Crystal & System & Theory & Remark & Result \\
\hline
Si at the Σ = 9 (114)[1$\bar{1}$0] symmetric tilt grain boundary in fcc Cu & 0.92 solute atoms per nm² & DFT-r2SCAN & this method missed its lab check; a lower structure may exist & segregation energy at the most favorable segregation site, referenced to the lowest-energy bulk Cu site (negative means segregation is favorable) -0.12 eV \\
diffusion of Ag along the Cu(111)–TaN(0001) coincidence boundary, with Ta-terminated WC-type TaN & matched at 4:3 surface cells, rotated by 30°, TaN strained by -0.6% and -0.6% & DFT-r2SCAN & this method missed its lab check; an idealized interface & E$_{seg}$ relative to the most stable bulk Cu site (negative = bound) -0.02 eV \\